otherwise H-covered Si0.75Ge0.25(001)-2×1, strained to the lattice of Si (−1.0%), reaction SiHCl3(g) → SiHCl2* + Cl* (dissociative adsorption; SiHCl2 goes to the Ge atom and Cl to the Si atom) at the two atoms of one dimer (bare Si and bare Ge), 2.36 nm² cell by r²SCAN+rVV10 (remark: one random arrangement of the alloy) => R(Si-Ge) in the transition-state geometry, new bond 2.99 angstrom, R(Cl-Si) in the transition-state geometry, new bond 2.37 angstrom, d(Si–Cl) at the TS (bond cleaved) 2.18 angstrom, lower bound on ν‡ (imaginary mode, absolute value) 88 1/cm
clean Si(001)-(2×1) capped with a single atomic layer of Ge, reaction SiH2Cl2(g) → SiHCl2* + H* (dissociative adsorption) at the two atoms of one dimer (bare Ge and bare Ge), 2.36 nm² surface cell by r²SCAN+rVV10 => R(Si-Ge) in the transition-state geometry, new bond 2.85 angstrom, R(H-Ge) in the transition-state geometry, new bond 1.81 angstrom, d(Si–H) at the TS (bond cleaved) 1.61 angstrom, lower bound on ν‡ (imaginary mode, absolute value) 160 1/cm
otherwise H-covered Ge(110), reaction SiH3CH3(g) → SiH3* + CH3* (dissociative adsorption) at two bonded surface atoms (bare Ge and bare Ge), 1.36 nm² cell by r²SCAN+rVV10 => R(Si-Ge) in the transition-state geometry, new bond 3.00 angstrom, R(C-Ge) in the transition-state geometry, new bond 2.19 angstrom, d(Si–C) at the TS (bond cleaved) 2.29 angstrom, lower bound on ν‡ (imaginary mode, absolute value) 284 1/cm